First-principles data

| Compound | Symmetry | System | Functional | Remark | Result |
|---|---|---|---|---|---|
| amorphous SiO2 surface with an OH density of 4.1 nm⁻² | - | reaction O-[C4H12NSi]* + WCl5 → O-WCl4* + [C4H12NSi]Cl at a full inhibitor layer of bis(dimethylamino)dimethylsilane (bound by SiMe2(NMe2)2 + H* → SiC4H12N* + C2H7N; 2.1 per nm²), less one molecule per cell,, 1.45 nm² surface unit cell, gas-phase pressure of 10 Pa | transition-state theory on rev-vdW-DF2//r2SCAN+rVV10 | not checked against measurements; one patch of a glass that a learned potential made; the reference layer relaxed to a lower form; the slab has a lower form; with estimated vibrations | log10 of the rate constant of the reaction from the adsorbed state in s⁻¹ (400 °C) -3.4 |
| perovskite SrZrO3 | - | (001) film at -2% biaxial strain, space group P21/m, pseudocubic axes a ≤ b | r2SCAN+rVV10 | this method missed its lab check; r2SCAN+rVV10 missed a lab check of how strain shifts anatase's soft mode | soft-mode frequency along a 146 cm-1; soft-mode frequency along b 143 cm-1; soft-mode frequency along c 97 cm-1; soft-mode share of the ionic permittivity along a 0.22; soft-mode share of the ionic permittivity along b 0.19; soft-mode share of the ionic permittivity along c 0.11 |
| hydroxylated monoclinic HfO2(-111), with 2.3 terminal OH and 2.3 bridging OH per nm² | - | reaction O-H* + Si(nPr)Cl3 → O-Si(nPr)Cl2* + HCl (first ligand exchange), 1.31 nm² cell | RPBE//r2SCAN+rVV10 | not checked against measurements | reaction energy (from the separated reactants to the separated products) -0.04 eV; reaction energy (from the separated reactants to the separated products, at the best site found) 0.28 eV; reaction energy (from the separated reactants to the adsorbed products, before desorption) -0.02 eV; desorption energy of the gaseous product -0.02 eV |
| otherwise uncovered silicon (001) surface with 2×1 periodicity | - | reaction CH3* + H* → CH4(g) (recombinative desorption) at neighbouring atoms of two dimers in one row (Si-CH3 and Ge-H), lateral cell area of 2.36 nm² | transition-state theory on rev-vdW-DF2//r2SCAN+rVV10 | r2SCAN+rVV10 missed its lab check on barriers | log10 of the rate constant of crossing the barrier in s⁻¹ (400 °C) -2.7; log10 of the rate constant of crossing the barrier in s⁻¹ (600 °C) 0.9; log10 of the rate constant of crossing the barrier in s⁻¹ (800 °C) 3.2; log10 of the rate constant of crossing the barrier in s⁻¹ (1000 °C) 4.7 |
| interstitial F in amorphous In-Zn oxide (In:Zn = 1:5) | - | mean over sites, Fermi level at the conduction band minimum, against ½F2 | DFT-r2SCAN | a learned potential made the glass; not checked against measurements | formation energy (charge -1) -3.03 eV |
| Si-terminated TiSi(210) slab with SiI2 adsorbed (bulk axes b < c < a) | - | - | optB88-vdW//rev-vdW-DF2 | the same calculation in rev-vdW-DF2 missed its lab check on binding energies; a bond is so stretched that an adsorbate may be little more than its pieces | harmonic free energy of adsorption at 10 Pa (200 °C) -1.57 eV; harmonic free energy of adsorption at 10 Pa (300 °C) -1.30 eV; harmonic free energy of adsorption at 10 Pa (400 °C) -1.04 eV |
| amorphous In-Ga-Zn oxide (In:Ga:Zn = 2:1:2) | - | In atom (bonded to 5 O; 2.50 Å from the defect) at interstitial H (charge +1; as a hydroxyl; nearest metals Zn at 2.4 Å, In at 2.5 Å, Ga at 2.5 Å, Ga at 2.5 Å and Zn at 2.6 Å) | DFT-r2SCAN | such values missed their lab check, which had only other elements; a learned potential made the glass | quadrupole coupling C_Q of ¹¹⁵In 337 MHz; field-gradient asymmetry η 0.33 |
| gas-phase dissociative ionization e⁻ + GaMe2(iPr) → GaMe(iPr)⁺ + CH3 + 2 e⁻ | - | - | B2GP-PLYP-D3(BJ)//ωB97X-D3(BJ) | not checked against measurements | thermochemical threshold energy at 0 K 8.88 eV |
| an As dangling bond (backed by two Ga) near the interface of Al2O3 on As-terminated GaAs(001) | - | 0.7 Å into the GaAs from interface 1, the upper As-terminated (001) face of GaAs against Al2O3, total charge 0, reaction: As-H → bare As + H in a nearby bond | DFT-r2SCAN | one path at one site in one model; the bonds that change differ from those named; not checked against measurements | forward barrier 1.57 eV; reverse barrier 0.51 eV; reaction energy (final less initial state) 1.06 eV |
| non-crystalline In–Ga–Zn oxide with [In]:[Ga]:[Zn] = 1:2:1 | - | Zn atom (bonded to 4 O; 3.49 Å from the defect) at interstitial H (charge +1; as a hydroxyl; nearest metals Ga at 2.4 Å, Ga at 2.4 Å, Ga at 2.7 Å, Ga at 2.8 Å and Ga at 3.2 Å) | DFT-r2SCAN | such values missed their lab check; a learned potential made the glass; includes a lasting rearrangement of the glass | quadrupole coupling C_Q of ⁶⁷Zn 27.5 MHz; field-gradient asymmetry η 0.31 |
| LiRhSn4 | I4/mcm | r2SCAN structure | DFT-r2SCAN | - | mean Fermi velocity 7.53 ×10⁵ m/s |
| second intermediate in the aqueous cleavage of the Si-C bond of SiF3-CH3 (a cluster model of a low-k organosilicate) by HF2⁻ | - | 6 further explicit waters, etchant at 1 mol/L, associative path; at this point: adduct | ωB97M-V/SMD//B3LYP-D4 | - | Si-C Wiberg bond order (bond to the leaving group) 0.71; intrinsic atomic orbital charge on the central Si 1.89 e; intrinsic atomic orbital charge on the leaving C -0.93 e |
| interstitial-site O at the 70° asymmetric boundary joining (10 -6 -4 1) and (8 -6 -2 -9) grain surfaces in Ru (hcp) | - | ML-potential energy ranking 1 of 137 (1 = lowest energy), solute loading 0.99 atoms per nm² | r2SCAN + Landauer transport | this method missed its lab check on pure metals' clean boundaries | specific resistance added to the clean boundary's 0.020 fΩ m²; specific resistance 0.780 fΩ m²; mean electron reflection probability (incident from the (10 -6 -4 1) grain) 52.3 %; mean electron reflection probability (incident from the (8 -6 -2 -9) grain) 58.0 %; Landauer conductance per area 0.7075 ×10¹⁵ S/m² |
| Si(OEt)4 adsorbed on bare Si(100), with buckled dimers (p(2×2)) | - | coverage 0.85 per nm², reacted: split into SiC6H15O3 (on Si) and C2H5O (on Si), 1 Si-O and 1 C-H bonds opened and 1 Si-H bond formed | HSE06-D3//r2SCAN+rVV10 | the same calculation in r2SCAN+rVV10 missed its lab check; other products may be lower | reactive adsorption energy from the gas (negative if exothermic) -2.45 eV |
| the gas-phase reaction TiCp2F2 → TiCp2F + F | - | - | a collision-limit estimate on ωB97M-V//PBE0-D3(BJ) | not checked against measurements | log10 of an upper bound on the high-pressure rate constant in s⁻¹ (200 °C) -30.6; log10 of an upper bound on the high-pressure rate constant in s⁻¹ (300 °C) -22.1; log10 of an upper bound on the high-pressure rate constant in s⁻¹ (400 °C) -16.2 |
| bare W(110) surface | - | C atom (bonded to H and 2 C, and to W of the surface) of intact adsorbed acetylacetone (enol), adsorbate coverage of 0.88 per nm² | PBEsol ΔSCF on r2SCAN+rVV10 geometries | its lab check passed, but had no case like this | core-level C 1s binding energy (from the Fermi level, calibrated to one measured line) 284.23 eV |
| SiH4 on Cl-precovered Rh(111) (6.0 Cl/nm²) | - | lateral cell area: 1.01 nm² | r2SCAN+rVV10//rev-vdW-DF2 | the same calculation in rev-vdW-DF2 missed its lab check on clean surfaces; a pose with a barely broken bond is lower; an adsorbed state may be short-lived; it may split as it lands; the slab's lower magnetic state isn't used | adsorption energy (negative if bound) -1.68 eV |
| C11b moly disilicide | - | structure optimized with r2SCAN | PBEsol + Boltzmann transport with a constant mean free path | not checked against measurements | transverse orbital magnetoresistance Δρ/ρ (averaged over three axes, with field times mean free path at 100 T nm) 0.46 %; transverse orbital magnetoresistance Δρ/ρ (averaged over three axes, with field times mean free path at 1000 T nm) 27 %; longitudinal orbital magnetoresistance Δρ/ρ (averaged over three axes, with field times mean free path at 100 T nm) 0.011 %; longitudinal orbital magnetoresistance Δρ/ρ (averaged over three axes, with field times mean free path at 1000 T nm) 0.44 % |
| low-density amorphous structure of InGaZnO4 at 4.75 grams per cubic centimetre | - | O atom (bonded to 2 In and 1 Zn; to 3 In and 1 Zn without the defect; 3.51 Å from the defect) at an O vacancy (charge 0; the missing O was bonded to 2 In and 1 Zn; nearest metals In at 1.8 Å, Zn at 2.2 Å, In at 2.5 Å, Ga at 3.3 Å and In at 3.6 Å) | LAK on r2SCAN geometries | such values missed their lab check; a learned potential made the glass; includes a lasting rearrangement of the glass | quadrupole coupling C_Q of ¹⁷O 3.47 MHz |
| single Nb atom on freestanding 1H-TaS2 monolayer with one S vacancy in the top S layer | - | landing site for approach from below | rev-vdW-DF2 | the same calculation in r2SCAN+rVV10 missed its lab check | height above the sheet's mid-plane -2.24 Å |
| gaseous OsMe3 | - | name: trimethylosmium | binary-encounter-Bethe (BEB) theory on Hartree-Fock orbitals with an ωB97M-V threshold | not checked against measurements; Hartree-Fock's electronic state may differ from DFT's | electron-impact ionization rate coefficient (Maxwellian electrons, kT = 2 eV) 8.3e-16 m³/s; electron-impact ionization rate coefficient (Maxwellian electrons, kT = 3 eV) 5e-15 m³/s; electron-impact ionization rate coefficient (Maxwellian electrons, kT = 5 eV) 2.7e-14 m³/s; electron-impact ionization rate coefficient (Maxwellian electrons, kT = 10 eV) 1.2e-13 m³/s |
| wurtzite AlN | P63mc | C on N's site next to O on N's site, in its lowest form at each charge | DFT-HSE06 | not checked against measurements | change in formation energy at a hydrostatic volume change of -1.5% (charge +1, Fermi level at the valence band top) 59 meV; change in formation energy at a hydrostatic volume change of +1.5% (charge +1, Fermi level at the valence band top) -59 meV; change in formation energy at +2% biaxial strain in the (001) plane (charge +1, Fermi level at the valence band top) -61 meV; change in formation energy at -1% strain under uniaxial stress along [100] in the most favourable orientation (charge +1, Fermi level at the valence band top) -2 meV; change in formation energy at +1% strain under uniaxial stress along [100] in the most favourable orientation (charge +1, Fermi level at the valence band top) -14 meV |
| one aluminum atom incorporated on the nickel sublattice of NiSi at 5.0 Å below the Ni/Si-terminated (010) face | - | b < a < c setting | r2SCAN+rVV10 on rescaled rev-vdW-DF2 geometries | the same calculation in rev-vdW-DF2 missed its lab check on pure metals | substitution energy (Al taken from solid Al, Ni returned to ferromagnetic solid Ni) 2.11 eV |
| Mn3 cluster adsorbed on monolayer WS2 | - | putative global minimum, unreacted with the surface | rev-vdW-DF2 | the same calculation in r2SCAN+rVV10 missed its lab check; rests on an intact structure that is metastable against reacting with the surface; its magnetic state differs between methods | energy to detach one atom as an isolated adatom 1.95 eV |
| clean Cu(111) vs. amorphous TiO2 with 4.1 OH/nm² | - | initial uptake of HfCl4 after the inhibitor ethanol (100 Pa; a layer with a one-molecule gap in each cell wherever it stays), gas-phase precursor at a pressure of 10 Pa | transition-state theory on rev-vdW-DF2//r2SCAN+rVV10 (no better than guessing on published processes) | this method missed its lab check on sticking probabilities; first steps on ideal surfaces, not a film's selectivity; one patch of a glass that a learned potential made; the limits are for a further step that takes 1 s or no time; this approach missed its lab check on selectivity; uptake on TiO2 is rough | lower limit of log10 of the uptake rate on Cu(111) over that on TiO2 (150 °C) -8.8; lower limit of log10 of the uptake rate on Cu(111) over that on TiO2 (250 °C) -10.2; upper limit of log10 of the uptake rate on Cu(111) over that on TiO2 (150 °C) 0.0; upper limit of log10 of the uptake rate on Cu(111) over that on TiO2 (250 °C) 0.0 |
| adsorbate-free Ge(100) with buckled Ge-Ge dimers in a p(2×2) arrangement | - | surface Ge atom (bonded to 3 Ge, and to O of the adsorbate; 0.7 Å below the adsorbate-free surface's top heavy atom) beside intact adsorbed acetic acid, adsorbate coverage of 0.78 per nm² | r2SCAN on r2SCAN+rVV10 geometries | - | Bader charge of Ge (ground state) 0.31 e; Bader charge of Ge (with the core hole, counting its charge) 0.13 e |
| non-crystalline In–Ga–Zn oxide with [In]:[Ga]:[Zn] = 1:1:4 | - | Zn atom (bonded to 4 O; 2.95 Å from the defect) at an O vacancy holding one H (charge -1; as H on metal; the missing O was bonded to 4 Zn; nearest metals Zn at 1.9 Å, Zn at 2.1 Å, Zn at 2.1 Å, Zn at 2.8 Å and Zn at 3.0 Å) | LAK on r2SCAN geometries | such values missed their lab check; a learned potential made the glass; it may ionize in a larger cell; metals trap two of the electrons, and in HSE06 such forms are almost never as stable as charge +1 | quadrupole coupling C_Q of ⁶⁷Zn -13.5 MHz |
| non-crystalline In–Ga–Zn oxide with [In]:[Ga]:[Zn] = 1:3:6 | - | O atom (neighbours Ga at 1.79 Å (which has 4 O), Zn at 1.89 Å (4 O), Zn at 1.92 Å (3 O); 2.54 Å from the defect) at interstitial H (charge -1; as H on metal; nearest metals Zn at 1.7 Å, Zn at 1.7 Å, Ga at 2.6 Å, Zn at 2.7 Å and Ga at 3.0 Å) | DFT-r2SCAN | not checked against measurements; a learned potential made the glass; usually not the lowest form at this charge; without the cell's charged background, about 0.2 eV higher per unit of positive charge; with the core hole its sign may differ | initial-state O 1s binding-energy shift (relative to its element's mean in the defect-free film) -0.33 eV; initial-state O 1s binding-energy shift (relative to the same atom without the defect) -0.39 eV |
| the gas-phase dissociative ionization e⁻ + NEtMe2 → NEtMe⁺ (rearranged) + CH3 + 2 e⁻ | - | parent molecule: ethyldimethylamine | r2SCAN-D4//ωB97X-D3(BJ) | - | thermochemical threshold energy at 0 K 8.21 eV |
| clean gold (111) surface | - | ordered monolayer of the phosphonic acid C6H7O3P (R-PO(OH)2 → RPO3H* + ½ H2, R = phenyl), 4.58 molecules/nm², 2 per cell | rev-vdW-DF2 | this kind of calculation missed its lab check; such changes were mostly too negative; without the herringbone reconstruction | change in work function on coating -1.28 eV |
| reaction Al(CH2CHCH2)(N(CH3)2)2* → Al(N(CH3)2)2* + CH2CHCH2* on Al/Rh-terminated RhAl(110) | - | - | RPBE//rev-vdW-DF2 | - | activation barrier from the adsorbed reactant 0.66 eV; energy of the transition state relative to the gas-phase reactant -0.41 eV |
| gaseous ZrCl3(OSiMe3) | - | name: trichloro(trimethylsiloxo)zirconium | binary-encounter-Bethe (BEB) theory on Hartree-Fock orbitals with an ωB97M-V threshold | not checked against measurements; Hartree-Fock's electronic state may differ from DFT's | total electron-impact ionization cross section at 100 eV 24.3 Å²; total electron-impact ionization cross section at 200 eV 19.2 Å²; total electron-impact ionization cross section at 500 eV 11.2 Å²; total electron-impact ionization cross section at 1000 eV 6.80 Å² |